Simulation summary

When BaHf(BO3)2 (space group R-3c) is calculated with HSE06 hybrid DFT, the calculated least direct gap is 6.59 eV.